Computed values

* Fe₂Ag₂SeS₃ [No. 4]: r2SCAN calculated VBM–CBM gap 0.68 eV
* Ru₃Ta [No. 194]: PBE ρ_calc 13.57 g/cm3, atomisation energy per atom 7.28 eV atom⁻¹, N(E_F) 1.33 per eV per atom
* ZrScTlS₆ [No. 12]: HSE06 calculated smallest direct gap 1.42 eV
* FeWP [No. 62]: r2SCAN E_f -0.28 eV atom⁻¹